Computed values

1. Mg2Cd2HgSeTe4 [C2]: PET-OMat-S+D3(BJ) (machine-learned potential) volume 33 Å³/atom
2. tetragonal In4GaP4As [I-4m2], (100)-oriented surface, 6.2 Å film: HSE06 calculated smallest direct gap 1.502 eV
3. orthorhombic Pb2CdTe3 [Immm]: PBEsol energy of formation -0.3 eV/atom
4. FrAt [Pm-3m], neutral At vacancy, 32-atom cell: RS-DDH (remark: doubtful: the k-mesh, or the interpolation on it, may be too coarse) calculated widest gap near the Fermi level 3.010 eV
5. hexagonal Sc3RhPd2Ga3 [P-62m], neutral Pd vacancy (VPd), 27-atom cell, from the pure elements: SG4 (remark: doubtful: it includes the strain energy of another functional's geometry) defect formation energy 2.2 eV
6. tetragonal Zn5SeTe4 [I-4m2], (100)-oriented surface, 4.2 Å film: PET-MAD-S 1.6 (machine-learned potential) surface energy 0.3 J/m2
7. orthorhombic BaSrMgAs2 [Cmc21]: LDA (remark: doubtful: it includes the strain energy of another functional's geometry) energy of formation -1.1 eV/atom
8. orthorhombic Ni2InTe [Pbcm], (100)-oriented surface, 7.9 Å film: PBEsol+DMFT largest lasting moment of a d shell in the paramagnet 0.121 μB, largest instantaneous moment of a d shell 0.968 μB, mass enhancement of the quasiparticles 1.401
9. Cu2HgGeS3Te [Cm], (010) surface, 4.0 Å film: HSE06 surface energy 0.3 J/m2
10. tetragonal La2ZnGa3Al4 [P-4m2], Sn substituting for Ga (SnGa) (5-fold site), 1 in 12: PBEsol density of states within about 0.4 eV of the Fermi level 0.419 states/eV per atom
11. rhombohedral Na3YCl6 (sodium yttrium chloride) [R-3]: PBEsol shear modulus (Hill average) 9.33 GPa, Young's modulus (Hill average) 24.51 GPa, elastic constant C11 30.63 GPa, elastic constant C12 14.58 GPa, elastic constant C13 17.97 GPa, elastic constant C33 36.97 GPa
12. orthorhombic Ti3HfCN3 [Amm2], neutral native C interstitial (C_{i}), 32-atom cell, from the pure elements: HSE06 (remark: doubtful: it includes the strain energy of another functional's geometry) defect formation energy 4.9 eV
13. tetragonal Pd2ZnIn [P4/mmm], Hg substituting for In (HgIn), 1 in 8: PBEsol substitution energy 0.4 eV
14. orthorhombic CGe3 [Pmmn]: PBEsol volume 17 Å³/atom
15. orthorhombic Ca4NAsTe [Cmcm], P substituting for As (PAs), 1 in 4: BEEF-vdW (remark: doubtful: it includes the strain energy of another functional's geometry) substitution energy 0.2 eV
16. rhombohedral InSbSnS [R3m], Hg substituting for In (HgIn), 1 in 8: PBEsol (remark: doubtful) substitution energy 0.8 eV